Calculations on LiAgAl2S4 (I-4, tetragonal) with HSEsol yield a lowest zone-center optical phonon frequency (negative if imaginary) of 70.26 cm^-1.

With MS-B86bl, we obtain for Mg3Sc4Zr (P4/mmm, tetragonal) a volume per atom of 24 A^3/atom.

Calculations on TaPd (P4/mmm) with WC yield a volume per atom of 16 A^3/atom.

With DFT-LDA, we obtain for VRuGa (I4mm, tetragonal) (remark: doubtful: it includes the strain energy of another functional's geometry) a ΔE_f of -0.3 eV per atom.

Calculations on Sc2ZnSiO6 (R3, rhombohedral) with DFT (PBEsol) yield a computed VBM–CBM gap of 3.9 eV.

Calculations on Cd4AsP7 (P2, monoclinic) with DFT (PBEsol) yield a polycrystalline transverse sound velocity of 2.397 km s⁻¹ and a Debye temperature Θ_D from the average sound velocity of 283.6 K.

Calculations on TiMo3Se2Te6 (P3m1, trigonal) (under uniaxial strain of +1% in the [1-100] direction) with LAK yield a density of electronic states g(E) within roughly 0.4 eV on either side of the Fermi level of 0.224 states/eV per atom.

With HSE06 hybrid DFT, we obtain for In3GaAlN5 (R3m, rhombohedral) (-1.5% (10-10) biaxial strain) a computed min. direct gap of 1.338 eV, a strain energy of 5.909 meV/atom and a ⟨σ_∥⟩ (tension positive) of -4.680 GPa.